DFT results

At the r2SCAN meta-GGA level, NaKO (P4/nmm, #129) (remark: without LO-TO splitting) shows a highest zone-center phonon frequency of 340 cm-1. According to HSE06 with spin–orbit coupling, conduction-band electrons in TeO₂ (P1̄, #2) has a Seebeck coefficient at 300 K (doping 1e+18 per cm³) of -604 μV/K, a Seebeck coefficient at 300 K (doping 1e+19 per cm³) of -408 μV/K, a Seebeck coefficient at 300 K (doping 1e+20 per cm³) of -228 μV/K and a Seebeck coefficient at 300 K (doping 1e+21 per cm³) of -83 μV/K.